Simulation summary

According to DFT (LDA), a sheet of 3R-WS$_2$ (5 ML) has a computed smallest direct gap of 1.655 eV. Experimentally, bulk WS2 (3R, R3m) has a smallest direct gap of 2.06 eV (77 K, A exciton transition energy, exciton binding not added).
At the SevenNet-0 (machine-learned potential) level, orthorhombic FeMnNaAs$_2$ in Cmme shows an energy of formation of -0.27 eV per atom.
According to DFT (PBE), indium substituting for tin ($\mathrm{In_{Sn}}$) in trigonal SnSi$_2$Ge$_3$ in P3m1 (site fraction 1/4) has a density of states within about 0.4 eV of the Fermi level of 0.106 states/eV per atom.
At the MACE-MPA-0 (machine-learned potential) level, AlNaSi$_2$O$_6$ jadeite shows an energy of formation of -2.90 eV per atom. In the lab, it shows a formation enthalpy of -3032.8 kJ/mol (jadeite, 298 K).
At the WC level, a (100) slab of tetragonal FeLiP in P4/nmm (film 7.3 angstroms in thickness) (remark: doubtful) shows a density of states within about 0.2 eV of the Fermi level of 0.763 states/eV per atom.
According to DFT (LDA), neutral antisite tungsten on the molybdenum sublattice ($\mathrm{W_{Mo}}$) (site 1 of 2) in orthorhombic ordered Mo$_{0.75}$W$_{0.25}$S$_2$ in Imm2 (24 atoms per supercell, pure elements as reference) (remark: doubtful: it includes the strain energy of another functional's geometry) has a defect formation energy of 0.22 eV.
According to DFT (PBE), the (100) surface of SnBi in I-4m2 (15.5 Å film) has a surface energy of 0.25 J/m².
According to rVV10, monoclinic SnPS$_3$ in Pc has a computed widest gap near the Fermi level of 1.781 eV and a computed gap between filled and empty levels of 1.781 eV.